Simulation summary

* β-silicon nitride, selenium on the nitrogen site, charge -2, spin 1/2, on the N site with 3 Si at a mean 1.74 Å, about C1 symmetry, nucleus: Si with 4 N at 1.69 to 1.75 Å, 5.53 Å from the atom with the most spin: HSE06 (remark: this charge is never the stable one) net spin within the atom's Voronoi cell 0.005 electrons, Ns↑ − Ns↓ in the atom's PAW sphere 0.002 electrons, Np↑ − Np↓ in the atom's PAW sphere 0.002 electrons
* interstitial O atom in the vicinity of the a-HfO2/a-InGaZn4O7 interface, 5.1 Å into the amorphous InGaZn4O7 from interface 2, bonded to 2 Ga + 2 Zn at charge 0, bonded to 2 Ga + 2 Zn at charge -2, Fermi level at the VBM of amorphous InGaZn4O7, against O2 molecules: HISS (remark: one site in one model; the defect moves or rebonds away from this site; not checked against measurements) formation energy for a defect charge of 0 0.82 eV, formation energy for a defect charge of -1 3.49 eV, formation energy for a defect charge of -2 5.38 eV
* non-crystalline TiSi2O6, one Kr atom, at one cell's lowest site, centred 3.07 Å from the nearest atom of the undisturbed glass, closest contact Kr to O 3.17 Å: r2SCAN on r2SCAN+rVV10 geometries (remark: not checked against measurements; a learned potential made the glass) energy of solution from the gas phase (negative if energetically favourable) -0.02 eV
* heavily doped InP (F-43m) with 3.12% substitution of In by Hf ([Hf] = 6.1×10²⁰ cm⁻³), periodic array of neutral dopants, at the undoped r2SCAN+rVV10 lattice, no spin-orbit coupling: TASK on r2SCAN geometries (remark: the same calculation in HSE06 missed its lab check) calculated doping-induced change in the separation of the host-like conduction and valence band edges 0.142 eV
* Si-O bond cleavage of cluster Si(CF3)(OH)2-OSiH3 (modelling a low-k film or a silane monolayer) by aqueous F⁻, 3 further explicit waters, etchant at 1 mol/L, associative path: r2SCAN-D4/SMD//B3LYP-D4 (remark: this method missed its lab check) effective activation Gibbs energy at 25 °C (maximum rise above the lowest preceding minimum, reactants included) 66.8 kJ mol⁻¹, per-bond log10 TST rate (rate in s⁻¹) for 1 M etchant at T = 25 °C 1.1
* carbon in Fd-3m, cubic, complex formed by the carbon self-interstitial and the carbon self-interstitial, charge 0, C1 symmetry, local vibrational mode: the highest of 5 found about its light atoms: PBEsol at r2SCAN's lattice (remark: the defect has a further local mode, which wasn't calculated) harmonic frequency 1955 1/cm
* ZnSe in F-43m, N on Se's site at the Se core of the 30° Shockley partial, Burgers vector 1/6⟨112⟩, line along ⟨110⟩, glide plane (111), lowest core structure found, one defect per 16.0 Å of line: dielectric-dependent r2SCAN hybrid on r2SCAN geometries (remark: the same calculation in r2SCAN missed its lab check in Si; only the best place tried, as it's hardly bound or is repelled; includes the potential of a charged line, which depends on the cell) binding energy to the dislocation (positive = attractive) for a mid-gap Fermi level, charge state +1 at the core and -1 in the bulk 0.01 eV
* a-In-Zn-O (cation ratio In:Zn = 1:3), H atom (of a hydroxyl; nearest O at 0.974 and 2.15 Å; its O has Zn at 2.05 Å (which has 4 O), In at 2.23 Å (6 O), In at 2.27 Å (4 O)) at interstitial H (charge -1; as a hydroxyl; nearest metals In at 2.6 Å, Zn at 2.7 Å, In at 2.7 Å, Zn at 2.9 Å and Zn at 2.9 Å): HSE06 on r2SCAN geometries (remark: such values missed their lab check, which had only other elements; a learned potential made the glass; it may ionize in a larger cell; metals trap two of the electrons, and in HSE06 such forms are almost never as stable as charge +1; includes a lasting rearrangement of the glass) ²H quadrupole coupling constant C_Q 0.276 MHz, asymmetry parameter η of the electric field gradient tensor 0.02
* hydroxylated (101) face of α-cristobalite SiO2 with 4.9 OH nm⁻² present as single silanols, band of the O-H stretch of OH bonded to Si (one mode per cell) at the reacting site after the step O-HfBr3* + NH3 → O-HfBr2(NH2)* + HBr (earlier: HfBr4 binds at O-H and loses Br as HBr), 1.6 nm² cell: PBEsol (remark: not checked against measurements; another conformer than in r2SCAN+rVV10; the product may have lower forms) infrared band strength per cell for out-of-plane polarisation 1.4 km/mol
* substitutional Rh at a lattice site 2.3 Å below the stepped Mo(321) surface: rev-vdW-DF2 vertical offset of Rh above the highest atoms of the clean substrate -2.39 Å, distance of Rh from the ideal lattice position 0.07 Å, closest rhodium–molybdenum contact distance 2.66 Å, Bader net atomic charge Q(Rh) -0.76 e, maximum displacement of the host atoms 0.12 Å
* an adlayer of RhCp on Rh(100), 1.16 nm² cell: rev-vdW-DF2 (remark: at best metastable in rev-vdW-DF2) Φ(θ = 5.2 nm⁻²) 3.92 eV, adsorbate Bader charge, averaged over the adlayer, at 5.2 adsorbates/nm² -0.03 e
* reaction Ni(PF3)* → Ni* + PF3* on Ni-terminated δ-Ni2Si(100) (axes b < a < c) precovered with 8.6 SiCl per nm², 1.05 nm² cell: rev-vdW-DF2 (remark: this method puts whole depositions too far uphill; the layer rearranges into a higher form than its reference, and a lower one may exist; the layer rearranges into a lower form than its reference; the layer has a lower arrangement that the search missed) ΔE_rxn (species adsorbed separately) -0.37 eV
* amorphous In-Ga-Zn oxide (In:Ga:Zn = 2:1:3), Ga atom (bonded to 4 O at 1.82 to 1.84 Å), defect-free, quenched sample 5: r²SCAN (remark: such values missed their lab check; a learned potential made the glass; the sign means little, as η is near 1) C_Q (e²qQ/h) of ⁷¹Ga 13.0 MHz, asymmetry parameter η of the electric field gradient tensor 0.95
* pristine GaN(10-10), surface Ga atom (bonded to 3 N, and to N of the adsorbate; level with the adsorbate-free surface's top heavy atom) beside intact adsorbed NH3, coverage 1.01 per nm²: r2SCAN on r2SCAN+rVV10 geometries Bader charge on Ga in the ground state 1.62 e, Bader charge on Ga in the core-hole state, including the charge of the hole 1.94 e
* a-Ga-Zn-O (cation ratio Ga:Zn = 1:2), O atom (bonded to 2 Ga and 1 Zn; 3.92 Å from the defect) at interstitial H (charge -1; as a hydroxyl; nearest metals Zn at 2.4 Å, Zn at 2.5 Å, Zn at 2.6 Å, Zn at 2.6 Å and Ga at 3.2 Å): r²SCAN (remark: such values missed their lab check; a learned potential made the glass; metals trap two of the electrons, and in HSE06 such forms are almost never as stable as charge +1; includes a lasting rearrangement of the glass) electric quadrupole coupling constant C_Q of the O-17 nucleus 5.71 MHz, asymmetry parameter η of the electric field gradient tensor 0.10
* Be/Ge co-substituted wurtzite GaN with cation-site fractions of 12.5% Be and 12.5% Ge, stress-free, one quasi-random Ga36Be6Ge6N48 cell: r2SCAN+rVV10 (remark: not checked against measurements) vL along c at constant D 8.25 km s⁻¹
* a-In-Ga-O (cation ratio In:Ga = 1:2), O atom (neighbours Ga at 1.79 Å (which has 4 O), In at 2.02 Å (5 O), In at 2.12 Å (6 O)), defect-free, quenched sample 3, 1 eV broadening, energy scale calibrated to ZnO's measured peak: r2SCAN with half a core hole (remark: not checked against measurements; a learned potential made the glass) O K-edge σ_abs at peak 1 of 3 0.89 Mb, O K-edge XAS intensity at the top of peak 2 of 3 (as a cross section) 0.81 Mb, oxygen K-edge X-ray absorption cross section at peak 3 of 3 1.08 Mb
* CO adsorbed on Si-terminated NiSi2(111) precovered with 10.4 Si per nm², 1.15 nm² cell: rev-vdW-DF2 (remark: this method missed its lab check on clean surfaces) adsorption energy E_ads (negative = bound) -0.21 eV
* O2 adsorbed on Ru(0001) precovered with 1.3 hfac per nm², 1.59 nm² cell, hfac: hexafluoroacetylacetonate: rev-vdW-DF2 (remark: an adsorbed state may be short-lived; it may split as it lands) shortest O-Ru distance (adsorbate O, surface Ru) 1.94 Å, d(O–O) in the adsorbate 1.49 Å
* Sr-doped rock-salt CaO (2 Sr replacing Ca in 16 formula units), one quasi-random cell, stress-free, space group Fmmm, pseudocubic axes a ≤ b ≤ c, single domain at 0 K and fixed strain: LDA (remark: not checked against measurements) εr along c between E = −1 and +1 MV/cm 16.3, induced dipole moment per unit volume along c in a 1 MV/cm field 1.36 μC/cm2, Wst (1 MV/cm, E ∥ c) 0.68 J/cm³
* a-In-Ga-O (cation ratio In:Ga = 1:5), Ga atom (bonded to 4 O; 3.25 Å from the defect) at an O vacancy holding one H (charge -1; as H on metal; the missing O was bonded to 3 Ga; nearest metals Ga at 1.9 Å, Ga at 2.1 Å, Ga at 2.2 Å, Ga at 3.2 Å and Ga at 3.3 Å): HSE06 on r2SCAN geometries (remark: such values missed their lab check; a learned potential made the glass; metals trap two of the electrons, and in HSE06 such forms are almost never as stable as charge +1) C_Q (e²qQ/h) of ⁷¹Ga -17.4 MHz
* gas-phase reaction of RhCl(CO)2 with HBr giving the oxidative-addition product RhHBrCl(CO)2: PBE0-D3(BJ)//ωB97X-D3(BJ) (remark: the same calculation in ωB97M-V missed its lab check on activation energies) enthalpy barrier at 298 K with respect to the free reactants on the singlet potential energy surface -39.7 kJ mol⁻¹
* SiO2 on the polar planes of SiC (4H polytype, model 3), C atom (bonded to 1 H at 1.10 Å and 3 Si at 1.92 to 1.97 Å; bonded to the added H; 3.8 Å into the 4H-SiC from the interface at the Si face (0001) of 4H-SiC) at interstitial H (charge +1; 4.5 Å into the 4H-SiC from the interface at the Si face (0001) of 4H-SiC) in a stack: HSE06 ΔSCF (remark: atoms' shifts narrowly missed their lab check; one small model of the interface) C 1s core-level shift relative to the same atom in the defect-free structure 1.71 eV
* polar orthorhombic (Pca21) HfO2 with Y on 12.5% of the cation sites and compensating vacancies on 3.12% of the O sites, (111) film at +2% biaxial strain, one quasi-random Hf28Y4O62 cell, uniform polarization reversal through the tetragonal structure: r2SCAN+rVV10 mean anion displacement relative to the cations 0.408 Å, effective charge per anion over the polarisation reversal path -1.98 e
* amorphous phase of In-Ga-Zn-O with 1:4:1 cation stoichiometry, Ga atom (neighbours O at 1.80, 1.83, 1.89 and 1.91 Å; nearest metal Ga at 3.01 Å), defect-free, quenched sample 6: r2SCAN ΔSCF (remark: not checked against measurements; a learned potential made the glass) ΔBE(Ga 2p) relative to the Ga mean in the defect-free film 0.21 eV
* HCOOH on hydroxylated bixbyite In2O3(111) with 3.4 bridging OH per nm², coverage 0.56 per nm², intact: r2SCAN+rVV10 (remark: at best metastable, as a reacted form is lower in r2SCAN+rVV10) shortest adsorbate–surface O–In distance 2.12 Å, shortest adsorbate–surface C–O distance 1.42 Å, shortest H-bond donated by the adsorbate (O–H···O, H···acceptor distance) 1.75 Å, largest adsorption-induced change in C-O bond length 0.140 Å, largest adsorption-induced change in O-H bond length 0.027 Å, largest adsorption-induced change in C-H bond length 0.002 Å
* Co in Fm-3m, (501) surface, unreconstructed, vicinal to (100): r2SCAN+rVV10 on rescaled PBEsol geometries (remark: not checked against measurements) vacuum work function 4.32 eV [measured: Co (fcc, Fm-3m): work function = 5 eV]
* wet-etch step in which H3PO4 and H3O⁺ in water jointly break the Si-O bond of the SiO2 cluster model Si(OSiH3)3-OH, 3 further explicit waters, etchant at 1 mol/L, its parts already together, associative path: ωB97M-V/SMD//B3LYP-D4 (remark: this method missed its lab check; the change with temperature is unreliable) effective activation Gibbs energy at 80 °C (maximum rise above the lowest preceding minimum, reactants included) 80.1 kJ mol⁻¹, log10 of the per-bond transition state theory rate in s⁻¹ at 80 °C with 1 M preformed etchant complex 1.0, effective activation Gibbs energy at 160 °C (maximum rise above the lowest preceding minimum, reactants included) 98.0 kJ mol⁻¹, log10 of the per-bond transition state theory rate in s⁻¹ at 160 °C with 1 M preformed etchant complex 1.1
* substitutional N on an O site with added F near the amorphous HfO2/amorphous In2O3 interface, 0.6 Å into the amorphous In2O3 from interface 1: HSE06 (remark: one site in one model; includes a wider rearrangement of the stack; its depth differs with its charge; not checked against measurements) dissociation energy for release of a free F atom, defect charge q = +1 in both initial and final states 3.76 eV, dissociation energy for release of a free F atom, defect charge q = 0 in both initial and final states 3.71 eV
* α-aluminum oxide, silver on the aluminum site, charge +1, spin 1/2, about C1 symmetry, nucleus: O with 3 Al at 1.87 to 1.99 Å and 1 Ag at 1.97 Å, 1.97 Å from the atom with the most spin, mean of 2 alike: DD-PBE0 on HSE06 geometries ¹⁷O Fermi contact term -15.6 MHz, axial component of the ¹⁷O hyperfine tensor, (A∥ − A_iso)/2 -8.80 MHz, CQ(¹⁷O) -7.12 MHz, net spin within the atom's Voronoi cell 0.045 electrons
* amorphous Ga2O3 (a-Ga2O3), Ga atom (bonded to 4 O; to 5 O without the defect; 3.67 Å from the defect) at an O vacancy (charge 0; the missing O was bonded to 4 Ga; nearest metals Ga at 2.0 Å, Ga at 2.1 Å, Ga at 2.3 Å, Ga at 2.3 Å and Ga at 3.1 Å): r²SCAN (remark: not checked against measurements; a learned potential made the glass; with the core hole its sign may differ) Ga 1s BE shift (initial state only) vs. mean Ga BE of the defect-free film -0.07 eV, initial-state ΔBE(Ga 1s) vs. the same atom without the defect 0.29 eV
* amorphous In-Ga-Zn oxide (In:Ga:Zn = 1:3:6), In atom (bonded to 5 O; to 6 O without the defect; 2.59 Å from the defect) at an O vacancy holding two H (charge +2; as one H on metal and a hydroxyl; the missing O was bonded to 3 In and 1 Zn; nearest metals In at 2.2 Å, In at 2.4 Å, Zn at 2.5 Å, In at 3.1 Å and In at 3.2 Å): r²SCAN (remark: not checked against measurements; a learned potential made the glass; without the cell's charged background, about 0.2 eV higher per unit of positive charge; with the core hole its sign may differ) In 1s BE shift (initial state only) vs. mean In BE of the defect-free film 0.66 eV, initial-state ΔBE(In 1s) vs. the same atom without the defect 0.93 eV